DFT results

With PBEsol ΔSCF on r²SCAN+rVV10 geometries, we obtain for a surface O atom (bonded to N and 2 Hf; accepting an H bond from O; 0.6 Å below the adsorbate-free surface's top heavy atom) beside reacted ClF3 (split into ClF (with no bond to the surface) and 2 × F (on Hf)) on HfO2(001) (monoclinic, aminated, 3.8 bridging NH2 + 3.8 bridging OH per nm²) (adsorbed at an areal density of 0.95/nm²) (remark: its lab check passed, but had no case like this; the surface is metastable, as it has a lower form; other products may be lower) a BE(O 1s) relative to E_vac of the surface prior to adsorption (single-line experimental calibration) of 537.38 eV and a binding energy offset of the oxygen 1s photoemission peak from the substrate's own peak of 2.57 eV.
Calculations on an O atom (in H5O3Si2; bonded to O and Si; accepting an H bond from O) of the adsorbed product of the step O-SiH2(SiH3)* + O3 → O-SiH(SiH3)(OOOH)* (earlier: Si3H8 binds at O-H and loses SiH3 as SiH4) on α-cristobalite SiO2(101) slab with single (Q3) silanols at a coverage of 4.9 nm⁻² (adsorbed at an areal density of 0.61/nm²) with HSE06 ΔSCF on r²SCAN+rVV10 geometries (remark: its lab check passed, but had no case like this; the product may have lower forms; less sure, as electrons probably drifted into a level that the hole pulls down) yield a BE(O 1s) relative to E_vac of the surface prior to adsorption (single-line experimental calibration) of 538.63 eV and a binding energy offset of the oxygen 1s photoemission peak from the substrate's own peak of 0.68 eV.